Ga vacancy near the SiO2/GaN(1-100) interface, GaN side of interface 2, depth 1.5 Å, 4 N first neighbours; HSE (remark: one site in one model; not converged with the cell's size; this method missed its lab check); effective correlation energy U_eff at charge state -2 0.92 eV